Task: estimate the DFT (PBE) result for a neutral P vacancy (next to 3 Al and 1 Ga) in GaAlP2 (R3m) (28-atom cell, from the pure elements).
Answer: defect formation energy 4.10 eV

Task: estimate the PBE+D3(BJ) result for a neutral Se vacancy (site 2 of 7) in Nb4Se7Te (P3m1) (36-atom cell, from the pure elements).
Answer: defect formation energy 2.68 eV

Task: estimate the DFT (LDA) result for a neutral Co monovacancy (next to 6 Co, 1 Ge and 6 Si) in ordered CoGe0.25Si0.75 (R3, #146) (32-atom cell, from the pure elements).
Answer: defect formation energy 1.64 eV

Q: What does DFT (PBE) give for a neutral Ti vacancy in BaTiO3 (Pm) (30-atom cell, from the pure elements)?
A: The defect formation energy is 13.96 eV.

Q: What does DFT (PBE) give for a neutral Ga monovacancy (site 2 of 3) in Al3Ga3P2As4 (P3m1, #156) (36-atom cell, from the pure elements) (remark: doubtful: it includes the strain energy of another functional's geometry)?
A: The defect formation energy is 2.79 eV.

Task: estimate the DFT (PBE) result for a neutral S monovacancy (site 2 of 4) in Mo3NbS8 (Pmm2, #25) (24-atom cell, from the pure elements) (remark: doubtful: it includes the strain energy of another functional's geometry).
Answer: defect formation energy 2.96 eV

Q: What does DFT (PBEsol) give for a neutral Sc monovacancy (site 1 of 3) in InSc6N7 (C2/m, #12) (28-atom cell, from the pure elements)?
A: The defect formation energy is 9.61 eV.

Q: What does DFT (LDA) give for a neutral Ga-on-As antisite (next to 1 Al and 3 In) in AlGaIn2As4 (R3m, #160) (32-atom cell, from the pure elements) (remark: doubtful)?
A: The defect formation energy is 1.71 eV.

Task: estimate the SevenNet-0 (machine-learned potential) result for a neutral interstitial H atom in PdPTe (Cm, #8) (24-atom cell, from the pure elements).
Answer: defect formation energy 0.32 eV

Task: estimate the DFT (PBEsol) result for a neutral O monovacancy (3-fold site) in MnInO3 (P6_3/mmc, #194) (30-atom cell, from the pure elements) (remark: not the ground state).
Answer: defect formation energy 3.89 eV

Q: What does PET-OMat-S (machine-learned potential) give for a neutral Cs monovacancy in caesium superoxide (CsO2) (I4/mmm, #139) (under -2% of biaxial strain in the (001) plane, 24-atom cell, Cs-rich)?
A: The defect formation energy is 2.71 eV.

Task: estimate the DFT (PBE) result for a neutral Se monovacancy in ordered PbS0.5Se0.5 (R-3m, #166) (28-atom cell, from the pure elements) (remark: doubtful).
Answer: defect formation energy 1.91 eV

Task: estimate the DFT (PBEsol) result for a neutral C-on-B antisite in BC2As (Pmm2, #25) (under +1% of biaxial strain in the (100) plane, 32-atom cell, from the pure elements).
Answer: defect formation energy 2.61 eV

Task: estimate the DFT (PBE) result for a neutral Ga interstitial in InGaPAs (R3m) (28-atom cell, from the pure elements) (remark: doubtful: it includes the strain energy of another functional's geometry).
Answer: defect formation energy 3.13 eV

Q: What does revPBE give for a neutral interstitial Li atom in ordered Ge0.8125Si0.1875 (Cm, #8) (32-atom cell, Ge-rich) (remark: doubtful: it includes the strain energy of another functional's geometry)?
A: The defect formation energy is 0.35 eV.

Q: What does DFT (PBEsol) give for a neutral Si monovacancy (next to 5 Si and 5 W) in W2TaSi6 (C2/m, #12) (27-atom cell, from the pure elements)?
A: The defect formation energy is 3.07 eV.